Calculated properties

Compound & Space group & System & Theory & Remark & Result \\
\hline
InAg$_2$Au$_3$ & P$\bar{6}$m2, hexagonal & (11$\bar{2}$0) slab, 5.9 Å film & r²SCAN & doubtful & electronic density of states near the Fermi level (within about 0.2 eV) 0.265 states/eV per atom \\
MgCuIn4 & I4/mcm & neutral Cu-on-In antisite, 24-atom cell, from the pure elements & rev-vdW-DF2 & doubtful: it includes the strain energy of another functional's geometry & formation energy 0.43 eV \\
TiCs$_2$ClBr$_5$ & I4mm, tetragonal & (100) slab, 3.7 Å film & HSE & - & mean nearest-neighbor separation 2.714 Å; film thickness (nucleus to nucleus) 3.586 Å; shortest interatomic distance 2.318 Å \\
GeSi2 & Fmmm & neutral Si vacancy (site 3 of 3), 60-atom cell, Si-rich & r²SCAN & - & formation energy 3.44 eV \\
ordered In$_{0.5}$Ga$_{0.5}$As$_{0.5}$P$_{0.5}$ & P1, triclinic & - & MACE-MPA-0 (machine-learned potential) & - & ΔE$_f$ -0.23 eV atom⁻¹ \\
CoAg2Cu3 & P-3m1 & (10-10) surface, 6.9 Å film & HSE & - & computed energy band gap 0.00 eV \\
FeCo3 & R-3m & - & GGA-PBEsol & doubtful & DOS spin polarization near E$_F$ -48.63 % \\
ordered Ba$_{0.5}$Sr$_{0.25}$Ca$_{0.25}$ & P4mm, tetragonal & (110) slab, 13.5 Å film & r²SCAN & - & electronic density of states near the Fermi level (within about 0.2 eV) 1.421 states/eV per atom \\